{"formula": "C", "sg": "Fd-3m", "case": "H on C's site", "xc": "r2SCAN with HSE06 band edges", "remark": "such peaks were too low in GaN; this method missed its lab check on levels", "emission maximum assuming radiative electron capture by a center of charge 0 [eV]": 2.63}